According to DFT (LDA), NbSn₂ (Fddd, #70) has an electronic density of states near the Fermi level (within about 0.4 eV) of 0.537 states/eV per atom.
According to DFT-PBEsol, plumbic oxide (PbO₂) (Pnma, #62) (biaxially strained by +0.75% in the (010) plane) (remark: doubtful: the average over energy may be far from the value at the Fermi level itself, and can even change the other way) has an electronic density of states near the Fermi level (within about 0.4 eV) of 0.589 states/eV per atom.
At the DFT-PBEsol level, NiSeS (P213) shows an electronic density of states near the Fermi level (within about 0.4 eV) of 0.647 states/eV per atom.
At the rVV10 level, C₈H₆N₂O₂Te₄ (P1̄, #2) (+2% biaxial strain parallel to (010), zero out-of-plane strain) shows an electronic density of states near the Fermi level (within about 0.4 eV) of 0.112 states/eV per atom, a ΔE vs. the undeformed cell of 1.250 meV/atom and an avg. in-plane stress (+ = tension) of 0.629 GPa.
According to DFT-r2SCAN, Ti5Ir7 (P-3m1) has an electronic density of states near the Fermi level (within about 0.4 eV) of 1.099 states/eV per atom.
According to DFT-r2SCAN, AuNiF₆ (R3̄, #148) has an electronic density of states near the Fermi level (within about 0.4 eV) of 0.342 states/eV per atom, a spin polarization near the Fermi level of -97.68 % and a largest atomic spin magnetic moment of 1.750 μ_B.
According to DFT-r2SCAN, Nb₁₀Pb₇ (P3̄1m, #162) has an electronic density of states near the Fermi level (within about 0.4 eV) of 0.596 states/eV per atom, a Voigt–Reuss–Hill shear modulus of 44.33 GPa, a Young's modulus (Voigt–Reuss–Hill average) of 117.4 GPa, an elastic constant C11 of 182.8 GPa, an elastic constant C12 of 100.6 GPa and an elastic constant C13 of 79.70 GPa.
According to DFT-PBEsol, Ag10AlCd (C2/m) (-0.75% biaxial strain in the (010) plane) has an electronic density of states near the Fermi level (within about 0.4 eV) of 0.275 states/eV per atom, a ΔE vs. the undeformed cell of 0.974 meV/atom and an avg. in-plane stress (+ = tension) of -1.253 GPa.
According to MS-PBEl, RuCo2Ni2Si10 (R3m) has an electronic density of states near the Fermi level (within about 0.4 eV) of 0.261 states/eV per atom.
At the DFT-PBEsol level, Ru₃PtPdNi₇ (Pmmm, #47) (at the lattice parameters of Fe₃PtPdNi₇) shows an electronic density of states near the Fermi level (within about 0.4 eV) of 1.674 states/eV per atom.
At the r2SCAN+rVV10 level, ordered ScRh₂Sn₀.₅Ge₀.₅ (P4/nmm, #129) (remark: doubtful) shows an electronic density of states near the Fermi level (within about 0.4 eV) of 0.298 states/eV per atom.
At the DFT-r2SCAN level, AgBi₂F₈ (C2/m, #12) (under an applied pressure of 15 GPa) shows an electronic density of states near the Fermi level (within about 0.4 eV) of 0.516 states/eV per atom.
At the DFT-r2SCAN level, SnC₉Si₂ (P4̄m2, #115) (+1.2% strain applied along the [110] axis) shows an electronic density of states near the Fermi level (within about 0.4 eV) of 0.035 states/eV per atom, a ΔE vs. the undeformed cell of 1.501 meV/atom and a uniaxial stress σ (positive in tension) of 4.869 GPa.
According to rVV10, C₄H₁₀N₂Se₄ (P2₁/c, #14) has an electronic density of states near the Fermi level (within about 0.4 eV) of 0.138 states/eV per atom.
According to DFT-r2SCAN, Ca₃W₂N₆ (I4/mmm, #139) (biaxially strained by -1% in the (001) plane) has an electronic density of states near the Fermi level (within about 0.4 eV) of 0.083 states/eV per atom, a ΔE vs. the undeformed cell of 3.395 meV/atom and an avg. in-plane stress (+ = tension) of -3.742 GPa.
According to AM05, Sc₄AsTeSeS (Imma, #74) (Imma chemical order, 50% hetero-pairs) has an electronic density of states near the Fermi level (within about 0.4 eV) of 0.473 states/eV per atom.